## H2 I3 O9 Rb1 in No. 1, Rb vacancy, site 1a at 0 0 0
r²SCAN with HSE06 band edges results
remark: further charges may be stable
ZPL energy for electron capture by the 0 charge state: 3.79 eV
relaxation energy E$_{rel}$ (electron capture, initial charge 0): 1.66 eV
mean phonon energy ħω for electron capture at q = 0: 86 meV
classical CC-diagram barrier to nonradiative electron trapping by a defect of charge 0: 0.69 eV
peak photon energy emitted if electron capture by the 0 charge state is radiative: 2.13 eV
emission FWHM at 300 K for electron capture in charge state 0: 0.92 eV

## β-Sn2P2O7 in P-1, (010) surface, ending in Sn over O, from the bulk band edges
hybrid DFT (HSE06) results
valence band maximum below the vacuum level: 6.12 eV

## Ga5P3Se3 in Pmm2, N on Se's site, site 2h at 0.5 0.34 0.73
r²SCAN with HSE06 band edges results
remark: further charges may be stable
emission FWHM at 300 K for electron capture in charge state 0: 0.37 eV

## sulvanite-type Cu$_{3}$VSe$_{4}$, Se-site Br
hybrid DFT (HSE06) results
(0/+1) charge transition level above the VBM: 0.20 eV
(0/+1) charge transition level below the CBM: 1.53 eV
(−1/0) charge transition level above the VBM: 1.02 eV
(−1/0) charge transition level below the CBM: 0.71 eV

## MgMo3S4 in P-1, Cl on S's site, site 2i at 0.21 0.67 0.2
hybrid DFT (HSE06) results
(−1/+1) charge transition level above the VBM: 1.65 eV
(−1/+1) charge transition level below the CBM: 0.24 eV

## (110)-oriented F1 Mn1 Sb1 Sr1 surface in No. 129, outermost layer a half layer of MnF, subsurface SrSb
DFT (r2SCAN) results
local magnetic moment of the topmost Mn atoms: 4.27 μ_B

## (010)-oriented As3 H5 O10 surface in No. 2, outermost layer H, subsurface O and H, from the bulk band edges
r²SCAN+rVV10 results
valence band maximum below the vacuum level: 7.66 eV

## Y2O2Te in I4/mmm, F on O's site
hybrid DFT (HSE06) results
(0/+1) charge transition level above the VBM: 1.60 eV
(0/+1) charge transition level below the CBM: 0.05 eV

## K3AuO in Pm-3m, (210) surface, ending in KAu over K2O, from the bulk band edges
r²SCAN+rVV10 results
valence band maximum below the vacuum level: 2.73 eV

## Ba3 O1 Sb2 in No. 55, O-site C, in the growth that favours it most
r²SCAN+rVV10 with HSE06 band edges results
remark: further charges may be stable
ΔH$_{f}$ (E$_{F}$ = E$_{VBM}$ + E$_{g}$/2): 4.47 eV

## Y2CoB10 in Pbam, (010) surface, ending in B over B and Y
DFT (r2SCAN) results
work function Φ: 4.50 eV

## Ca3Ti2O7 in Cmc21, N on O's site, site 8b at 0.08 0.04 0.24
r²SCAN with HSE06 band edges results
remark: further charges may be stable
(−1/+3) charge transition level above the VBM: 1.88 eV
(−1/+3) charge transition level below the CBM: 2.18 eV

## Ba1 Cu2 Ge1 S4 in No. 152, Cu-site Nd, in the growth that favours it most
r²SCAN with HSE06 band edges results
remark: further charges may be stable
ΔH$_{f}$ (E$_{F}$ = E$_{VBM}$ + E$_{g}$/2): 3.26 eV

## Y5ScIn6 in Immm, (011) surface, ending in Y over In, Y and In
DFT (r2SCAN) results
work function Φ: 3.01 eV

## lanthanum zinc arsenide LaZn$_{3}$As$_{3}$ in No. 62, La vacancy, in the growth that favours it most
r²SCAN with HSE06 band edges results
formation energy E$_{f}$ of the defect with charge 0 for a Fermi level at the top of the valence band: 1.64 eV
formation energy E$_{f}$ of the defect with charge -1 for a Fermi level at the top of the valence band: 1.65 eV
formation energy E$_{f}$ of the defect with charge -2 for a Fermi level at the top of the valence band: 1.67 eV
formation energy E$_{f}$ of the defect with charge -3 for a Fermi level at the top of the valence band: 1.73 eV

## wurtzite AlN in No. 186, Na interstitial defect, in the growth that favours it most
r²SCAN with HSE06 band edges results
remark: further charges may be stable
ΔH$_{f}$ (E$_{F}$ = E$_{VBM}$ + E$_{g}$/2): 4.61 eV

## K2MnF4 in I4/mmm, (110) surface, ending in half a plane of F over K2MnF2, from the bulk band edges
r²SCAN+U results
electron affinity: 1.45 eV

## (100)-oriented calcium ferrite-type MgAl$_{2}$O$_{4}$ surface, outermost layer O, subsurface Al
DFT (r2SCAN) results
specific surface energy: 1.50 J/m²
expt.: MgAl2O4 (spinel, Fd-3m): mean surface energy = 1.8 J/m² (surface enthalpy, derived indirectly, oxide melt solution calorimetry)

## Pr3CBr5 in P-1, neutral Br vacancy, site 2i at 0.36 0.98 0.79, Br-rich
r²SCAN+rVV10 results
formation energy: 4.03 eV

## (10$\bar{1}$0)-oriented intermetallic SrAg$_{5}$ surface in No. 191, outermost layer Ag, subsurface 2 Ag
DFT (r2SCAN) results
work function Φ: 4.13 eV

## Ba3 Ca2 N6 Si2 in No. 15, N-site C, site 8f at 0.21 0.09 0.45
r²SCAN with HSE06 band edges results
N$_{unpaired}$ (q = +1): 0.00
N$_{unpaired}$ (q = 0): 1
N$_{unpaired}$ (q = -1): 0.00

## (110)-oriented As3 In5 S3 surface in No. 25, outermost layer a half layer of In, subsurface S
r²SCAN+rVV10 results
outward relaxation of surface In atoms relative to the slab center: -0.71 Å

## (112)-oriented Se1 Te1 surface in No. 139, outermost layer Se1 Te1, subsurface Se1 Te1
r²SCAN+rVV10 results
work function Φ: 4.79 eV

## CsLiSO4 in Pnma, Mg on Li's site, in the growth that favours it most
r²SCAN with HSE06 band edges results
remark: The perfect crystal gains by a distortion that a defect or a carrier set off in another calculation, so it is probably unstable at 0 K, and these numbers are for the undistorted form
formation energy E$_{f}$ of the defect with charge +1 for a Fermi level at the top of the valence band: -2.78 eV
formation energy E$_{f}$ of the defect with charge 0 for a Fermi level at the top of the valence band: 3.45 eV
formation energy E$_{f}$ of the defect with charge -1 for a Fermi level at the top of the valence band: 10.53 eV

## massicot (PbO), O-site C
r²SCAN+rVV10 with HSE06 band edges results
(+3/+4) charge transition level above the VBM: 0.57 eV
(+3/+4) charge transition level below the CBM: 2.38 eV
(−2/−1) charge transition level above the VBM: 2.03 eV
(−2/−1) charge transition level below the CBM: 0.93 eV

## (111)-oriented intermetallic Rh$_{2}$CuGa surface in No. 225, outermost layer a half layer of Ga, subsurface Rh
DFT (r2SCAN) results
direction-averaged surface stress (tensile positive): 1.4 N/m

## Cu1 Ni1 S3 Sb1 in No. 19, Sb self-interstitial
r²SCAN with HSE06 band edges results
remark: further charges may be stable
N$_{unpaired}$ (q = +3): 0.00
N$_{unpaired}$ (q = +1): 0.00
N$_{unpaired}$ (q = 0): 1

## theta-Al2O3 in C2/m, N on O's site next to a vacancy of O
PBE0 results
binding energy of the complex (positive if bound) for (N$_{O}$-V$_{O}$) (q = +3) from N$_{O}$ (q = +1) + V$_{O}$ (q = +2): -0.92 eV
binding energy of the complex (positive if bound) for (N$_{O}$-V$_{O}$) (q = +1) from N$_{O}$ (q = -1) + V$_{O}$ (q = +2): 1.56 eV
binding energy of the complex (positive if bound) for (N$_{O}$-V$_{O}$) (q = -1) from N$_{O}$ (q = -1) + V$_{O}$ (q = 0): 0.23 eV

## (201)-oriented stibnite Sb$_{2}$S$_{3}$ surface, outermost layer a half layer of S, subsurface S (out of SbS), Sb (out of SbS), Sb and S, from the bulk band edges
hybrid DFT (HSE06) results
valence band maximum below the vacuum level: 6.08 eV

## AgZn2AlSe4 in I-42m, neutral Zn vacancy, Zn-rich
DFT (r2SCAN) results
formation energy before geometry optimization: 3.50 eV

## palladium zinc phosphide Pd$_{5}$ZnP in No. 123, (001) surface, outermost layer 2 Pd, subsurface P and, on the other side, outermost layer PdZn, subsurface 2 Pd
DFT (r2SCAN) results
surface energy γ̄ (mean of top and bottom surfaces): 1.43 J/m²
directionally averaged mean tensile surface stress f: 1.7 N/m

## (210)-oriented C1 N3 Ti4 surface in No. 221, outermost layer Ti$_{2}$N$_{2}$, subsurface Ti$_{2}$CN
DFT (r2SCAN) results
work function Φ: 2.87 eV